Crystal & Theory & Remark & Result \\
\hline
barium titanate (010) [Amm2]/molybdenum trioxide (100) [Pnma] interface & r²SCAN+rVV10 with HSE06 band edges & - & valence-band offset (BaTiO3 minus MoO3) 2.07 eV; conduction-band offset (BaTiO3 minus MoO3) 2.38 eV \\
barium titanate (210) [P4mm]/RbYS2(10-14) [R-3m] interface & r²SCAN+rVV10 with HSE06 band edges & - & valence-band offset (BaTiO3 minus RbYS2) -1.07 eV; conduction-band offset (BaTiO3 minus RbYS2) -1.01 eV \\
Pna21 MgSiN2(010) on I41/a CaMoO4(001) & r²SCAN+rVV10 with HSE06 band edges & - & valence-band offset (MgSiN2 minus CaMoO4) 1.26 eV; conduction-band offset (MgSiN2 minus CaMoO4) 2.03 eV \\
F-43m ZnS(110) on C2/c Bi2Se3O10(100) & r²SCAN+rVV10 with HSE06 band edges & - & valence-band offset (ZnS minus Bi2Se3O10) 2.02 eV \\
lead selenide (100) [Fm-3m]/magnesium oxide (100) [Fm-3m] interface & r²SCAN+rVV10 with HSE06 band edges & - & valence-band offset (PbSe minus MgO) 1.88 eV \\
Ga2AsP(112) [P-4m2] [zincblende (110)]/AlInP2(100) [P-4m2] [zincblende (110)] interface, fit 4 & r²SCAN+rVV10 & not checked against measurements & valence-band offset (Ga2AsP minus AlInP2) 0.41 eV; conduction-band offset (Ga2AsP minus AlInP2) 0.00 eV \\
zinc tin arsenide (100) [I-42d]/magnesium silicon arsenide (001) [I-42d] interface & DFT-HSE06 & not checked against measurements & valence-band offset (ZnSnAs2 minus MgSiAs2) 0.42 eV; conduction-band offset (ZnSnAs2 minus MgSiAs2) -0.67 eV \\
hafnium oxide (100) [P42/nmc]/lanthanum oxyorthosilicate (100) [P21/c] interface & r²SCAN+rVV10 with HSE06 band edges & - & valence-band offset (HfO2 minus La2SiO5) -0.26 eV; conduction-band offset (HfO2 minus La2SiO5) -0.20 eV \\
Pnnm RuP2(010) on P63mc GaN(11-20) & r²SCAN+rVV10 with HSE06 band edges & - & valence-band offset (RuP2 minus GaN) 0.87 eV; conduction-band offset (RuP2 minus GaN) -1.28 eV \\
lead fluorobromide (001) [P4/nmm]/arsenic telluride (100) [C2/m] interface & r²SCAN+rVV10 with HSE06 band edges & - & valence-band offset (PbBrF minus As2Te3) -2.68 eV \\
potassium hexachloroplatinate (111) [Fm-3m]/MgAl2C2(0001) [P-3m1] interface & r²SCAN+rVV10 with HSE06 band edges & - & valence-band offset (K2PtCl6 minus MgAl2C2) -2.03 eV; conduction-band offset (K2PtCl6 minus MgAl2C2) -1.63 eV \\
Pbam PbZrO3(100) on Pnma LaInO3(001) & r²SCAN+rVV10 with HSE06 band edges & - & valence-band offset (PbZrO3 minus LaInO3) 1.36 eV; conduction-band offset (PbZrO3 minus LaInO3) 0.54 eV \\
indium monosulfide (010) [Pnnm]/cadmium telluride (110) [F-43m] interface & r²SCAN+rVV10 with HSE06 band edges & - & valence-band offset (InS minus CdTe) -0.37 eV; conduction-band offset (InS minus CdTe) 0.22 eV \\
I-42d AgGaSe2(110) on I41/amd ScVO4(101) & r²SCAN+rVV10 with HSE06 band edges & - & valence-band offset (AgGaSe2 minus ScVO4) 2.18 eV; conduction-band offset (AgGaSe2 minus ScVO4) -0.57 eV \\
barium metaniobate (021) [C2221]/Ga2AsP(001) [P-4m2] [zincblende (100)] interface & r²SCAN+rVV10 with HSE06 band edges & - & valence-band offset (BaNb2O6 minus Ga2AsP) -4.20 eV; conduction-band offset (BaNb2O6 minus Ga2AsP) -1.62 eV \\
InGaAs2(112) [P-4m2] [zincblende (110)]/titanium disulfide (0001) [P-3m1] interface & r²SCAN+rVV10 with HSE06 band edges & - & valence-band offset (InGaAs2 minus TiS2) -0.21 eV; conduction-band offset (InGaAs2 minus TiS2) -0.26 eV \\
P42/m PdS(101) on R3m RbIO3(11-20) & r²SCAN+rVV10 with HSE06 band edges & - & valence-band offset (PdS minus RbIO3) 1.54 eV; conduction-band offset (PdS minus RbIO3) -1.16 eV \\
F-43m CdTe(100) on P-4m2 HgCdTe2(001) [zincblende (100)] & r²SCAN+rVV10 with dielectric-dependent hybrid r²SCAN band edges & not checked against measurements & valence-band offset (CdTe minus HgCdTe2) -0.34 eV; conduction-band offset (CdTe minus HgCdTe2) 0.77 eV \\
silicon carbide (100) [F-43m]/Cu2CdSiTe4(001) [I-42m] interface & r²SCAN+rVV10 with HSE06 band edges & - & valence-band offset (SiC minus Cu2CdSiTe4) -0.76 eV; conduction-band offset (SiC minus Cu2CdSiTe4) 0.33 eV \\
thallium monoselenide (100) [I4/mcm]/silver(III) oxide (110) [Fdd2] interface & r²SCAN+rVV10 with HSE06 band edges & - & valence-band offset (TlSe minus Ag2O3) 1.60 eV; conduction-band offset (TlSe minus Ag2O3) 0.42 eV \\
lanthanum gallate (110) [Pnma]/chromia(01-12) [R-3c] interface & r²SCAN+rVV10 with HSE06 band edges & - & valence-band offset (LaGaO3 minus Cr2O3) -1.42 eV; conduction-band offset (LaGaO3 minus Cr2O3) -0.46 eV \\
I-42d CdSiAs2(101) on P-3m1 Mg3Nb6O11(01-12) & r²SCAN+rVV10 with HSE06 band edges & - & valence-band offset (CdSiAs2 minus Mg3Nb6O11) 0.40 eV; conduction-band offset (CdSiAs2 minus Mg3Nb6O11) 0.68 eV \\
gallium borate (10-14) [R-3c]/Sr4P2O(001) [I4/mmm] interface & r²SCAN+rVV10 with HSE06 band edges & - & valence-band offset (GaBO3 minus Sr4P2O) -5.09 eV; conduction-band offset (GaBO3 minus Sr4P2O) -0.69 eV \\
palladium diselenide (001) [Pbca]/Ba2ZnN2(001) [I4/mmm] interface & r²SCAN+rVV10 with HSE06 band edges & - & valence-band offset (PdSe2 minus Ba2ZnN2) -0.06 eV \\